Calculations on a neutral missing Bi atom (site 2 of 2) in BaBi4O6Br2 (space group #139) (26-atom supercell) with HSE06+D3(BJ) yield a density of states within about 0.4 eV of the Fermi level of 0.110 states/eV per atom.
Calculations on N on the O site in Sr3CaIrO6 (space group #167) (1-in-24 replacement) with r2SCAN+D3(BJ)-ATM yield a net spin moment of the cell of 5 μB and a largest spin moment on one atom of 0.664 μB.